DFT results

Crystal, Symmetry, System, Functional, Remark, Result
surface step H2* → 2 H* over mixed Al/Ir-terminated IrAl(110) carrying 4.9 I per nm², -, A = 1.02 nm², harmonic transition-state theory on r2SCAN+rVV10//rev-vdW-DF2, the same calculation in rev-vdW-DF2 missed its lab check on clean surfaces' barriers; it may split as it lands, log10(kf/s⁻¹) at 200 °C 0.1; log10(kf/s⁻¹) at 300 °C 1.9; log10(kf/s⁻¹) at 400 °C 3.1
amorphous Al2O3 sandwiched between W(110) electrodes with 6.2 additional O atoms/nm², -, W atom (bonded to 2 O at 2.18 to 2.26 Å and 10 W at 2.65 to 3.21 Å; 3.6 Å from the defect's centre; in the electrode's outer plane) at F on O's site (1.8 Å into the amorphous Al2O3 from the electrode's outer plane) in a stack, LAK ΔSCF on r2SCAN geometries, "atoms' shifts narrowly missed their lab check; one small model of the interface; the stack has a lower, rebuilt form; includes a wider rearrangement of the stack; atoms move off their sites", "W 4f7/2 BE (vs. EF, calibrated to one measured line) 31.25 eV; shift in the tungsten 4f binding energy from its average in the interior of the electrode in the structure without the defect 0.06 eV"
α-cristobalite SiO2(101) with 4.9 single silanols per nm², -, "band of the Si-O stretch of OH bonded to Si (the higher in wavenumber of 2 such; one mode per cell) at the reacting site after the step Zn-O-H* + Hf(NMe2)4 → Zn-O-Hf(NMe2)3* + HNMe2 (earlier: ZnMe2 binds at O-H and loses Me as CH4, then H2O replaces the grafted group's Me with OH, releasing CH4), 1.6 nm² cell", rev-vdW-DF2, such values missed their lab check in r2SCAN+rVV10; the product may have lower forms, ν̃_harm 960 1/cm
HfZrO4, Pc, "S on O's site, polar orthorhombic phase, Hf and Zr in alternate (001) planes, charge +3, spin 1/2, on the O site with 2 Hf and 1 Zr at a mean 2.11 Å, about C1 symmetry, nucleus: Hf with 6 O at 1.97 to 2.31 Å and 1 S at 2.51 Å, 2.51 Å from the atom with the most spin", HSE, this charge is never the stable one; the isotropic part lacks core polarization, A_iso(¹⁷⁷Hf) 90.4 MHz; axial part (A∥ − A_iso)/2 of the ¹⁷⁷Hf hyperfine tensor 13.8 MHz
amorphous SiOCN with 11% H (modelled as Si40O40N18C10H14), -, "reaction Si-C + HBr → Si-Br + H-C of one molecule with one Si-C bond, mean over 3 typical bonds", r2SCAN on r2SCAN+rVV10 geometries, the same calculation in r2SCAN+rVV10 missed its lab check on reaction energies; the glass is a bond-switching model; many such bonds gave no path, "energy of reaction from the separated gas molecule and glass, negative when energetically favored 0.91 eV"
"Ge(100)-p(2×2) (clean, buckled dimers)", -, "surface Ge atom (bonded to 3 Ge, and to F of the adsorbate; 0.4 Å below the adsorbate-free surface's top heavy atom) beside reacted SF4 (split into F2S (on Ge) and 2 × F (on Ge)), surface concentration Γ = 0.78 nm⁻²", r2SCAN on r2SCAN+rVV10 geometries, other products may be lower, ground-state Bader charge of Ge 0.61 e; q_Bader(Ge) with the core hole (hole charge included) 0.43 e
a-InGaZnO (In:Ga:Zn = 2:3:1), -, "O atom (neighbours Ga at 1.83 Å (which has 4 O), Ga at 1.87 Å (4 O), In at 2.00 Å (5 O)), defect-free, melt-quenched sample 4", r²SCAN, not checked against measurements; a learned potential made the glass, "O 1s binding energy shift in the initial-state approximation, relative to the O mean in the pristine film 0.27 eV"
gaseous Ga2(tBu)4(CH5N2)2 in the saturated vapor over solid Ga2(tBu)4(CH5N2)2 (CH5N2 has SMILES C[N-]N), -, "P21/c molecular crystal, 2 f.u. per primitive unit cell, hypothetical packing using the Al analogue as template, disorder reduced to one ordered configuration", PBE0-D4//rev-vdW-DF2, "the same calculation in rev-vdW-DF2 missed its lab check on differences between like compounds; melting and decomposition are ignored; this method overstates metal-organics' vapor pressures, on average over tenfold", mole fraction at the temperature giving a vapor pressure of 1 Torr 1